Computed values

rev-vdW-DF2//r2SCAN+rVV10 run on O2/Cu2O(111), clean surface, coverage 0.81 per nm², intact (remark: not checked against measurements) finished: E_slab+ads − E_slab − E_ads,free = -0.74 eV
RPBE-D3//r2SCAN+rVV10 run on H2S on clean hexagonal La2O3(0001), coverage 0.83 per nm², intact (remark: not checked against measurements; at best metastable, as a reacted form is lower in r2SCAN+rVV10) finished: E_slab+ads − E_slab − E_ads,free = -0.36 eV
r2SCAN+rVV10 run on SiMe3(NMe2) adsorbed on bare MgO(100), coverage 0.71 per nm², intact (remark: not checked against measurements) finished: E_slab+ads − E_slab − E_ads,free = -0.87 eV
ωB97M-V//r2SCAN+rVV10 run on SiMe3(NHSiMe3) adsorbed on amorphous Al2O3 with 7.2 OH per nm², coverage 0.45 per nm², intact (remark: not checked against measurements; one small patch, and a learned potential made the glass; the surface is metastable, as it has a lower form) finished: E_slab+ads − E_slab − E_ads,free = -1.14 eV